DFT results

When Si substituting for C near the interface of nitrided SiO2 with 4H-SiC(11-20) (5.3 Å into the 4H-SiC from interface 2, at a site bonded to 4 Si) is calculated with HSE06 (remark: one site in one model; this method missed its lab check), the isotropic hyperfine coupling constant A_iso of the 29Si nucleus with the most spin density, charge state +1 is -2.4 MHz.